First-principles data

With DFT (r2SCAN), we obtain for TaC (tantalum(IV) carbide) in Fm-3m ([111] tensile deformation with full transverse and shear relaxation) (remark: past the first instability in r2SCAN) a distance between the Ta-C neighbours that the load stretches most (at 27.5% tensile strain) of 2.387 Å, a distance between the Ta-C neighbours that the load stretches most (at 30% tensile strain) of 2.402 Å, a distance between the Ta-C neighbours that the load stretches most (at 32.5% tensile strain) of 2.417 Å, a distance between the Ta-C neighbours that the load stretches most (at 35% tensile strain) of 2.431 Å, a distance between the Ta-C neighbours that the load stretches most (at 37.5% tensile strain) of 2.447 Å and a distance between the Ta-C neighbours that the load stretches most (at 40% tensile strain) of 2.463 Å.